With r2SCAN+U, we obtain for the (001) surface plane of VTiO₄ (space group C2/m, #12) (terminated by O over O and Ti) an outer atoms move out from slab middle (O) of -0.03 Å. Calculations on the (101) surface plane of Rh₆CrMg₅ (space group Immm, #71) (terminated by a half layer of Rh over 2 Mg, 2 Rh and MgCr) with r²SCAN yield an outer atoms move out from slab middle (Rh) of -0.30 Å. Calculations on the (100) surface plane of PdK₂As₂ (space group Cmcm, #63) (terminated by As over K₂Pd) with r2SCAN+rVV10 yield an outer atoms move out from slab middle (As) of -0.10 Å. With r²SCAN, we obtain for the (013) surface plane of AlAu₂ (space group Pnma, #62) (terminated by AuAl over Au) an outer atoms move out from slab middle (Al) of -0.08 Å and an outer atoms move out from slab middle (Au) of 0.07 Å. With r2SCAN+rVV10, we obtain for the (112̄0) surface plane of ScYBa₃S₆ (space group R3̄c, #167) (terminated by 2 Ba over 2 S) an outer atoms move out from slab middle (Ba) of -0.29 Å. With r²SCAN, we obtain for the (101̄0) surface plane of IrO₃ (space group P6₃22, #182) (terminated by a half layer of O over IrO₂) an outer atoms move out from slab middle (O) of 0.31 Å. Calculations on the (101̄) surface plane of Bi₄Al₂Sr₃ (space group C2/c, #15) (terminated by AlBi over Sr) with r2SCAN+rVV10 yield an outer atoms move out from slab middle (Bi) of -0.24 Å and an outer atoms move out from slab middle (Al) of -1.42 Å. Calculations on the (011̄2) surface plane of Al₂Hf₅C₃ (space group R3̄m, #166) (terminated by Al over Hf, Hf, C and HfC) with r²SCAN yield an outer atoms move out from slab middle (Al) of -0.58 Å.